Computed values

We ran revPBE on Mn-site Cu (Cu_{Mn}) (site 1 of 2) in tetragonal spinel Mn₃O₄ (1/12 substitution) (remark: not the ground state) and found that its substitution energy is 1.8 eV.
When S-site Se (Se_{S}) in NaCl-type SrS (1/27 substitution) is calculated with r2SCAN+D3(BJ) (remark: doubtful: it includes the strain energy of another functional's geometry), the substitution energy is 0.4 eV.